Calculated properties

At the r²SCAN+SOC level, a W_{Mo} center in MoRu5 in P-6m2 (x_W = 25%) shows a density of states within about 0.4 eV of the Fermi energy of 0.872 states/eV per atom.